{"compound": "Sn3Ge2S5Se5", "space_group": "P1", "system": "Te substituting for S (site 2 of 5), 1 in 10", "method": "rVV10", "substitution energy [eV]": 0.71}